Within r2SCAN-D4//ωB97X-D3(BJ), the gas-phase reaction Hf(MeCp)2(CH3)2 + SiH(NH2)3 → HfH(MeCp)(CH3)2 + Si(NH2)3(cyclo[C(CH3)CHCHCHCH]) (second reactant: a molecular model of a hydride on nitride; surface modeled: silicon nitride) (remark: not checked against measurements; the saddle lies below the separated products; another of the model's groups binds in the highest saddle, which may lie too low) is found to have an enthalpy of the singlet transition state relative to the separated reactants at 298 K of 149.0 kJ/mol.

Within PW6B95-D3(BJ)//ωB97X-D3(BJ) (ωB97X-V for some structures), the gas-phase reaction MoO2(acac)2 + SiH3NHSiH3 → MoO2(N(SiH3)2)(acac) + Hacac (second reactant: a molecular model of an imide bridge; surface modeled: silicon nitride; Hacac: acetylacetone (enol), acac: acetylacetonate) (remark: not checked against measurements; the saddle lies below the separated products) is found to have an enthalpy of the singlet transition state relative to the separated reactants at 298 K of 20.7 kJ/mol.

Within PBE0-D3(BJ)//ωB97X-D3(BJ), the gas-phase reaction MoH2Cp2 + SiH(NH2)3 → MoH3Cp + Si(NH2)3(cyclo[CHCHCHCHCH]) (second reactant: a molecular model of a hydride on nitride; surface modeled: silicon nitride) (remark: not checked against measurements; the saddle lies below the separated products; another of the model's groups binds in the highest saddle, which may lie too low) is found to have an enthalpy of the singlet transition state relative to the separated reactants at 298 K of 193.5 kJ/mol.

the gas-phase protolysis AlH(CH3)2 + (CH3)2NNH2 → Al(CH3N(CH3)NH)(CH3)2 + H2 was studied in r2SCAN-D4//ωB97X-D3(BJ) (remark: the same calculation in ωB97M-V missed its lab check on activation energies), where its enthalpy of the singlet transition state relative to the separated reactants at 298 K equals -25.4 kJ/mol.